Computed values

According to r2SCAN, Mg25Al2O28 [R-3m, No. 166] has a bulk elastic modulus of 165 GPa.